clean (001) face of HfO2 in the monoclinic phase, Cl atom (bonded to 2 Hf of the surface) of reacted SiCl4 (split into Cl3Si (on Hf and O) and Cl (on Hf)), adsorbate coverage of 0.95 per nm² by HSE06 ΔSCF on r2SCAN+rVV10 geometries (remark: not checked against measurements; the surface is metastable, as it has a lower form; includes a rearrangement of the slab; other products may be lower) -> Cl 2p3/2 BE shift (reference: Cl attached to Si in SiCl4 vapor) -1.99 eV